First-principles data

DFT-r2SCAN predicts that an additional indium atom in the amorphous Ga2O3 matrix (midgap Fermi level) (remark: not checked against measurements; a learned potential made the glass) has an equilibrium charge state of 3 e.

PBEsol on r²SCAN geometries predicts that dissolved Nb in tantalum hemicarbide (space group P-3m1) (chemical-potential range limited by precipitation of the pure elements or by vacancies forming spontaneously, without other compounds as competing phases) (remark: not checked against measurements; a lower, disordered structure isn't counted; this route is in doubt) has a Q_int (equilibrium, Ta-rich, from the most stable site) of 10.57 eV and a Q_int (equilibrium, C-rich, from the most stable site) of 11.57 eV.

HSE06 on r²SCAN geometries gives the recoil ejection of GeCl from the surface of 2×1 reconstructed Si0.5Ge0.5(100) surface, each dimer atom bearing one H, with Cl substituted for H at a density of 4.9 per square nanometre (kick along the outward normal to the group GeCl as a whole, which has 2 Ge-Si and 1 Ge-Ge bonds to the surface and whose Ge lies 2.10 Å below the highest atom, 1.22 nm² cell at 0 K) (remark: not checked against measurements) a frozen-fragment dissociation energy for loss of neutral GeCl of 5.27 eV.

DD-r²SCAN gives a Co_Al center in w-aluminum nitride (spin state with total moment 4 μB for defect charge 0 and 3 μB for defect charge -1) (remark: such values missed their lab check) an emission FWHM at 0 K for electron capture in charge state 0 of 0.59 eV and an emission linewidth at 0 K for hole capture by the -1 charge state of 0.58 eV.

DD-r²SCAN + one-dimensional multiphonon theory with HSE06 coupling gives a Cu_Zr center in monoclinic zirconium dioxide (space group P21/c) (spin state with total moment 3 μB for defect charge +2 and 2 μB for defect charge +1) (remark: the same atoms are lower as another defect; the spin is unsure; the host also self-traps holes; from an extrapolated curve; such values missed their lab check badly, and real capture can be far faster) a σp (direct multiphonon, 300 K, q = +1) of 9.8e-17 cm².

r²SCAN+rVV10 predicts that wurtzite GaN with 16.7% Ca and 16.7% Ti on the cation sublattice ((0001) epitaxial film, biaxial strain of +2%, alloy modelled by one Ga32Ca8Ti8N48 SQS, spatially uniform P reversal passing through hexagonal BN-like layers) (remark: not checked against measurements) has an energy barrier for polarization reversal of 284.6 meV per formula unit, a ΔE(reversed − initial), same dopant site occupancy of 2.1 meV per formula unit and a half of the polarisation reversal 2P_s along the c-axis of 111.9 μC/cm².

LAK on r²SCAN geometries gives an O atom (bonded to 3 In and 1 Zn at 2.06 to 2.23 Å) in amorphous phase of In-Ga-Zn-O with 2:1:2 cation stoichiometry (quenched structure 5, no defects) (remark: such values missed their lab check; a learned potential made the glass) a NQCC C_Q for ¹⁷O of -3.50 MHz.

r²SCAN with semicore states predicts that an O atom (bonded to 3 In and 1 Ga at 1.85 to 2.64 Å) in amorphous indium gallium oxide with an atomic In:Ga ratio of 3:1 (quenched structure 6, no defects) (remark: such values missed their lab check; a learned potential made the glass) has a NQCC C_Q for ¹⁷O of 2.99 MHz.

r²SCAN molecular dynamics predicts that the recoil ejection of Ti from the surface of fluorinated anatase TiO2(001), with 4.7 terminal F per nm² (kick along the outward normal to the Ti atom, which has 5 Ti-O bonds to the surface and lies 1.67 Å below the highest atom, 1.28 nm² cell at 0 K, one trajectory after a recoil of 15.93 eV, the departing fragment being the kicked atoms with any ligands that hung on them, less any that have broken away) has a magnetic moment within the departing fragment's atomic spheres at 88.8 fs of 0.00 μ_B, a magnetic moment within the departing fragment's atomic spheres at 121.8 fs of 0.00 μ_B and a magnetic moment within the departing fragment's atomic spheres at 151.75 fs of 0.00 μ_B.

DFT-HSE06 gives Ge on C's site next to S on C's site in C (space group Fd-3m) (charge -1, spin 1/2, about Cs symmetry) a total spin-up minus spin-down population of the C atoms of 0.72 electrons, a total spin-up minus spin-down population of the Ge atoms of 0.01 electrons and a total spin-up minus spin-down population of the S atoms of 0.27 electrons.

r²SCAN+rVV10 predicts that the etch step (*C)2SiF2 + HF(g) + H2O(g) → (*C)SiF3 + *CH + H2O(g) (HF breaking the Si-C back bond, with H2O as the proton's relay; once the site has reacted with 1 HF) on (0001) face of 4H-SiC with one hydrogen atom bonded to every surface silicon atom (periodic slab with a lateral area of 0.98 nm²) (remark: not checked against measurements; on the hexagonally stacked one of this polytype's two terraces; other bonds change too) has a reaction energy from separated reactants to separated products of -0.73 eV and an adsorbed product complex energy with respect to the isolated reactants of -0.88 eV.

r²SCAN+rVV10 gives the band of the O-H stretch of hydrogen-bonded OH bonded to Si (one mode per cell) at the reacting site after the step O-SiMe3* + WF6 → O-WF5* + SiMe3F (earlier: SiMe3(NMe2) binds at O-H and loses NMe2 as HNMe2) on Q³ α-cristobalite SiO2(101) surface (4.9 SiOH nm⁻²) (lateral cell size 1.6 nm²) (remark: the product may have lower forms) an avg. bond length (stretching bonds) of 0.963 Å, a Cartesian interatomic force constant along the bond of 48.9 eV/Å² and a H···F hydrogen bond distance of 1.98 Å.